First-principles data

Within HISS, the (010) surface of CuBSSe in Cc (14.4 Å film) is found to have an electron affinity of 3.53 eV.
Within DFT-HSE06, a thin film exposing the (11-20) face of HfTe (around 7 Å in thickness) (remark: doubtful: this k-mesh is coarse for a metal) is found to have an electron affinity of 3.44 eV.
An isolated sheet of ordered SnS₁.₅Te₀.₅ was studied in DFT-r2SCAN (remark: doubtful), where its electron affinity equals 5.67 eV.
Within DFT-r2SCAN, Rb₄IrO₄(100) surface in I4/m (12.2 Å thick layer) (remark: not the ground state) is found to have an electron affinity of 0.98 eV.
BeCdSe₂(010) surface in Pmc2₁ (13.9 Å thick layer) was studied in DFT-HSE06, where its electron affinity equals 3.28 eV.
Within DFT-HSE06, the (11-20) surface of La2CoMnO6 in R-3 (8.2 Å film) is found to have an electron affinity of 4.42 eV.
The (101) surface of La2Ta2O5Se2 in I4/mmm (8.0 Å film) was studied in DFT-HSE06, where its electron affinity equals 4.68 eV.
The (11-20) surface of In2S3 in R-3c (13.1 Å film) was studied in DFT-r2SCAN, where its electron affinity equals 5.62 eV.